crystal  symmetry  system  functional  remark  result
4H-CSi  No. 186  Ni substitutional on Si, at a hexagonal (h) Si lattice site, total spin moment 3 μB in the -1 charge state and 2 μB in the -2 charge state  HISS  such barriers missed their lab check, and real ones can be far lower  electron capture barrier from Marcus theory (initial charge state -1) 0.71 eV
near-interface N dangling bond with mixed back bonds (two Si, one Ga) for Si3N4 on polar-oriented Al0.25Ga0.75N  -  1.1 Å into the amorphous Si3N4 from interface 1, the metal face, (0001), of Al0.25Ga0.75N against Si3N4, total charge 0, reaction: N• + H2 → N-H + H  r²SCAN  one path at one site in one model; the released atom ends up bonded, not free; not checked against measurements  energy change from the isolated neutral dangling bond and gaseous H2 to the initial state 1.83 eV; EFS − E(DB⁰) − E(H2, gas) 0.13 eV; reaction energy from isolated reactants to isolated products 0.64 eV
gas-phase dissociative ionization e⁻ + ZnMe(tBu) → Zn(tBu)⁺ + CH3 + 2 e⁻  -  -  B2GP-PLYP-D3(BJ)//ωB97X-D3(BJ)  not checked against measurements  thermochemical threshold Eth(0 K) 9.40 eV
unsupported (-111) nanosheet comprising 5 cationic layers of m-ZrO2 (P21/c)  -  4 O replaced by 2 F apiece on each surface per 44 Å² cell  r2SCAN+rVV10  not checked against measurements  effective coordination number (ECN) in cation layer 1 from the surface, top and bottom averaged 6.5; effective coordination number (ECN) in cation layer 2 from the surface, top and bottom averaged 6.7; effective coordination number (ECN) in cation layer 3 from the surface, top and bottom averaged 6.7
free pair of neutral strontium and palladium atoms  -  lowest state found, E(AB) − E(A) − E(B)  scalar-relativistic Hartree-Fock  not checked against measurements  pair interaction energy at an interatomic distance of 0.7 Å 870.6 eV; pair interaction energy at an interatomic distance of 0.8 Å 530.1 eV; pair interaction energy at an interatomic distance of 0.9 Å 319.6 eV; pair interaction energy at an interatomic distance of 1 Å 194.8 eV; pair interaction energy at an interatomic distance of 1.1 Å 121.2 eV; pair interaction energy at an interatomic distance of 1.2 Å 76.74 eV
gas-phase dissociative electron attachment e⁻ + CNMe → CH2NC + H⁻  -  parent molecule: methyl isocyanide  PBE0-D3(BJ)//ωB97X-D3(BJ)  not checked against measurements  thermochemical threshold Eth(0 K) 3.27 eV
amorphous SiN:H containing 20 at.% hydrogen (modeled as Si44N62H26)  -  reaction Si-N + H2S → Si-SH + H-N of one molecule with one Si-N bond, one typical 1.77 Å Si–N bond, bonded neighbours: 1 H and 3 N for the target Si, 3 Si for the outgoing N, whose back-bonds lie at 106° and 126° to the bond  PBE0-D3(BJ) on r2SCAN+rVV10 geometries  barely checked against measurements; the glass is a bond-switching model; other bonds change too; probably about 0.2 eV too low, to judge by coupled cluster on molecules; the highest of 2 saddles; a higher saddle may lie on the way  E(TS) − E(free molecule) − E(empty glass) 1.95 eV; ΔE‡ relative to the molecule's lowest minimum beside the bond 0.92 eV
dried non-crystalline SiO2 with strained, surface-exposed Si and free OH at an areal density of 1.4 nm⁻²  -  surface O atom (bonded to H and Si, and to Hf of the adsorbate; 0.3 Å below the adsorbate-free surface's top heavy atom) beside intact adsorbed HfCl4, θ = 0.69 nm⁻²  r2SCAN on r2SCAN+rVV10 geometries  one small patch, and a learned potential made the glass; the surface is metastable, as it has a lower form; at best metastable, as a reacted form is lower  ground-state partial charge on O from Bader analysis -1.48 e; net Bader charge of the core-ionized oxygen atom, core-hole charge included -0.95 e
cubic Al2Pt  No. 225  cubic fluorite phase, [111] tensile loading, zero lateral and shear stresses  r²SCAN  -  transverse strain along [1-10] at 1% tensile strain -0.3 %; transverse strain along [1-10] at 2.5% tensile strain -0.9 %; transverse strain along [1-10] at 5% tensile strain -1.7 %; transverse strain along [1-10] at 7.5% tensile strain -2.5 %; transverse strain along [1-10] at 10% tensile strain -3.4 %; transverse strain along [1-10] at 12.5% tensile strain -4.3 %
dissociative electron attachment to gas-phase P(NH2)3 forming NH2⁻ and P(NH2)2  -  -  r2SCAN-D4//ωB97X-D3(BJ)  not checked against measurements  thermochemical threshold Eth(0 K) 2.72 eV
gas-phase dissociative ionization e⁻ + Mo(MeCp)(CO) → Mo(MeCp)⁺ + CO + 2 e⁻  -  -  PBE0-D3(BJ)//ωB97X-D3(BJ)  not checked against measurements; a ground state's spin is unsure  thermochemical threshold Eth(0 K) 8.00 eV
clean C54-TiSi2(001)  -  reaction RuCpEt(CO)2 → C9H9O2Ru* + H* (by C-H scission; RuCpEt(CO)2 = dicarbonyl(cyclopentadienyl)(ethyl)ruthenium), simulation cell cross-section 1.57 nm²  r2SCAN+rVV10  the slab has a lower form  C–H separation at the saddle point for the bond that breaks 1.81 Å; lower limit of the transition-state imaginary frequency 36 cm-1
surface reaction CH2C(C)CH(ads) + O(ads) → CH2C(C)C(ads) + OH(ads) on Ru(10-15)  -  -  rev-vdW-DF2  not checked against measurements  surface reaction energy ΔE, each adsorbate in its own cell 0.28 eV
(0001)-oriented beta-Si3N4 with surface concentrations of 6.0 NH2/nm2 and 6.0 NH/nm2  -  reaction N-SiH2Cl* + NH2 → N-SiHCl* + NH3 (hydrogen abstraction by a radical; following N-H* + SiH2Cl2 → N-SiH2Cl* + HCl; the grafted Si is bonded to one NH of the surface), slab area 1.50 nm² per cell  HSE06-D3(BJ)//r2SCAN+rVV10 with a ωB97M-V cluster correction  not checked against measurements  reaction energy from separated reactants to separated products -0.78 eV; E(adsorbed products before desorption) − E(separated reactants) -0.99 eV; energy change on desorption of the product molecule (adsorbed → gas) 0.21 eV
an antiparallel bilayer of CdI2-type CaCl2 on InSe in AbbA BaC stacking  -  sites lettered from the bottom, anions in capitals, strained to a common lattice  rev-vdW-DF2  not checked against measurements  valence band edge referenced to the upper vacuum level -6.090 eV; E_CBM − E_vac (top side) -4.616 eV
gaseous TiCl(NEt2)  -  name: chloro(diethylamido)titanium  ωB97M-V//ωB97X-D3(BJ)  not checked against measurements  adiabatic EA with rearrangement of the anion 0.67 eV